[PBEsol] NbNi₄ (I4/m, No. 87): bulk modulus = 231 GPa
[r2SCAN] BaSrZnAs₂ (Cmc2₁, No. 36): bulk modulus = 43 GPa
[PBEsol] HfV2CN2 (I4mm): bulk modulus = 284 GPa
[SevenNet-0 (machine-learned potential)] TaVCo₆ (Cmmm, No. 65): bulk modulus = 221 GPa
[HSE06] YFe2Ga2C (P4/mmm): bulk modulus = 168 GPa
[rVV10] SbAsTe3 (Cm): bulk modulus = 28 GPa
[PBEsol] MnAu₅ (P-62m, No. 189): bulk modulus = 158 GPa
[PET-OMat-S (machine-learned potential)] BeAg₂SnTe₄ (I-42m, No. 121): bulk modulus = 41 GPa
[r2SCAN] CsRbHfBr₆ (I-4, No. 82) (remark: doubtful): bulk modulus = 12 GPa
[r2SCAN] YCu₂Si₂ (I4/mmm, No. 139): bulk modulus = 125 GPa
[PBEsol] TiNb₂WP₄ (Pmm2, No. 25): bulk modulus = 201 GPa
[HISS] LuAgO (P4/nmm, No. 129): bulk modulus = 75 GPa
[HSE06] BaIrRhP₂ (I-4m2, No. 119): bulk modulus = 107 GPa
[LDA] ScVB₄ (P6/mmm, No. 191): bulk modulus = 257 GPa
[MACE-MPA-0 (machine-learned potential)] Sr₄HfPbO₈ (P2/m, No. 10): bulk modulus = 102 GPa
[HSEsol] CaYCo2Ge2 (P-3m1): bulk modulus = 92 GPa
[r2SCAN] LuScO2 (R-3m): bulk modulus = 131 GPa
[PBEsol] YNi₂Cu₄ (I4/mmm, No. 139): bulk modulus = 147 GPa
[PBEsol] V4AlSnC2 (P-6m2): bulk modulus = 178 GPa
[SevenNet-0 (machine-learned potential)] Cu₂CdGeS₃Se (Cm, No. 8): bulk modulus = 64 GPa
[optPBE-vdW] Fr₂MoAgCl₆ (Fm-3m, No. 225): bulk modulus = 29 GPa
[PBEsol] ordered Ga₀.₅Al₁.₅NP (Cmm2, No. 35): bulk modulus = 122 GPa
[rVV10] LaHF₂ (R3m, No. 160): bulk modulus = 60 GPa
[PBEsol] HfMoNi₆ (P-6m2, No. 187): bulk modulus = 229 GPa